Task: estimate the r²SCAN ΔSCF result for a Ti atom (bonded to 1 O at 2.00 Å and 5 N at 2.07 to 2.21 Å; 2.5 Å from the defect's centre; in the electrode's outer plane) at interstitial H (2.4 Å into the amorphous HfO2 from the electrode's outer plane) in a stack of TiN(001)/a-HfO₂/TiN(001) stack with 5.2 extra O atoms per nm² (remark: atoms' shifts narrowly missed their lab check; one small model of the interface; the stack has a lower, rebuilt form).
Answer: Ti 2p binding energy shift with respect to the same atom without the defect 0.01 eV